DFT results

DFT-r2SCAN run on BeZn3Se4 (Pm), (010) in-plane biaxial strain of +0.8% finished: static dielectric constant = 9.0
DFT-PBEsol run on beta-NaN3 finished: static dielectric constant = 5.0; vs expt.: static permittivity 6.4
DFT-PBEsol run on HgGa2S2Se2 (C2), +3% shear deformation between [100] and [010] (remark: doubtful) finished: static dielectric constant = 12.5
DFT-PBEsol run on Mg2Zn3SeTe4 (R3m) (remark: doubtful) finished: static dielectric constant = 10.0